Calculations on LaRhIn (P21/m, monoclinic) with r²SCAN yield a states at the Fermi level per eV per atom of its element (La 5d) of 0.58, a states at the Fermi level per eV per atom of its element (La 4f) of 0.091, a states at the Fermi level per eV per atom of its element (Rh 4d) of 0.40, a states at the Fermi level per eV per atom of its element (In 5s) of 0.053 and a states at the Fermi level per eV per atom of its element (In 5p) of 0.56.
Calculations on MgPtIn4 (Cmcm, orthorhombic) with r²SCAN yield a states at the Fermi level per eV per atom of its element (Pt 5d) of 0.12, a states at the Fermi level per eV per atom of its element (In 5s) of 0.069 and a states at the Fermi level per eV per atom of its element (In 5p) of 0.26.
With r²SCAN, we obtain for Cu3Ag (P21/m, monoclinic) a states at the Fermi level per eV per atom of its element (Cu 3d) of 0.093 and a states at the Fermi level per eV per atom of its element (Ag 4d) of 0.047.
Calculations on YSc3O (P21/c, monoclinic) with r²SCAN yield a states at the Fermi level per eV per atom of its element (Y 4d) of 0.64, a states at the Fermi level per eV per atom of its element (Sc 3d) of 0.72 and a states at the Fermi level per eV per atom of its element (O 2p) of 0.044.